DFT results

HISS run on near-interface V_Ga for SiO2 on polar-face GaN, 6.0 Å into the GaN from interface 1, the Ga face, (0001), of GaN against SiO2, at a site bonded to 4 N (remark: one site in one model; the same calculation in HSE06 missed its lab check) finished: thermodynamic charge transition level ε(0/-1) referenced to the GaN valence band maximum = 1.65 eV
r2SCAN meta-GGA run on near-interface O_i at the GaN(0001)/Al2O3 interface, 5.9 Å into the GaN from interface 1, the Ga face, (0001), of GaN against Al2O3, bonded to 4 Ga at charge +2, bonded to 3 Ga + 1 N at charge 0 (remark: one site in one model; includes a wider rearrangement of the stack; the defect moves or rebonds away from this site; the same calculation in HSE06 missed its lab check) finished: thermodynamic charge transition level ε(+2/+1) referenced to the GaN valence band maximum = 1.00 eV, thermodynamic charge transition level ε(+1/0) referenced to the GaN valence band maximum = 1.07 eV
r2SCAN meta-GGA run on Ga dangling bond with N_3 back-bonding and an added F, near the Si3N4/GaN interface on the polar faces, 0.6 Å into the GaN from interface 1, the Ga face, (0001), of GaN against Si3N4 (remark: one site in one model; one charge is only metastable; the glass itself may hold the carrier; a lower structure may be missing; the passivant also bonds to other atoms; involves a charge at which the stack's own anions bond to each other; the carrier is trapped on other atoms nearby; the same calculation in HSE06 missed its lab check) finished: thermodynamic charge transition level ε(+2/+1) referenced to the GaN valence band maximum = -0.10 eV